Computed values

According to r2SCAN meta-GGA, NbPt3 (space group #221) has a single-crystal elastic constant C44 of 81.65 GPa, an isotropic Poisson ratio (VRH) of 0.371, a longitudinal acoustic velocity (polycrystalline average) of 4.563 km/s, a transverse elastic wave velocity in the polycrystal of 2.068 km/s and an elastic Debye temperature θD of 277.2 K. According to PET-OMat-S (machine-learned potential), Al5P4As (space group I-4) has a single-crystal elastic constant C44 of 58.43 GPa, an isotropic Poisson ratio (VRH) of 0.260, an empirical Vickers hardness estimate of 6.874 GPa, a longitudinal acoustic velocity (polycrystalline average) of 7.358 km/s, a transverse elastic wave velocity in the polycrystal of 4.190 km/s and an elastic Debye temperature θD of 499.6 K. According to DFT (PBEsol), Hg4SSe2Te (space group I-42m) has a single-crystal elastic constant C44 of 22.28 GPa, an ω_max(Γ) of the simulation cell of 241.0 cm-1, an isotropic Poisson ratio (VRH) of 0.370, a longitudinal acoustic velocity (polycrystalline average) of 2.966 km/s, a transverse elastic wave velocity in the polycrystal of 1.347 km/s and an elastic Debye temperature θD of 146.8 K. At the MACE-MPA-0 (machine-learned potential) level, InAl2BAs4 (space group P3m1) shows a single-crystal elastic constant C44 of 21.68 GPa, an isotropic Poisson ratio (VRH) of 0.330, an empirical Vickers hardness estimate of 4.042 GPa, a longitudinal acoustic velocity (polycrystalline average) of 4.917 km/s, a transverse elastic wave velocity in the polycrystal of 2.474 km/s and an elastic Debye temperature θD of 291.5 K.